Simulation summary

With r²SCAN, we obtain for Si: silicon with 1 Pt and 1 H added, structure 167aac a net change in energy since the start of -0.83 eV.

Calculations on HfO2: monoclinic HfO2 with 3 C and 1 Ti added, and 1 Hf and 1 O removed, in charge state +2, structure ac08c7 with r²SCAN yield a net change in energy since the start of -1.07 eV.

Calculations on SiC: 4H-SiC with 4 C and 1 H added, structure d24aa3 with PBEsol yield a net change in energy since the start of 0.92 eV.

Calculations on GaN: GaN with 1 O and 3 H added, and 1 Ga and 1 N removed, in charge state +1, structure 4f100c with PBEsol yield a net change in energy since the start of -0.78 eV.